- orthorhombic TiWSi4 (F222): DFT (PBEsol) DOS within ~0.2 eV of E_F 0.332 states/eV per atom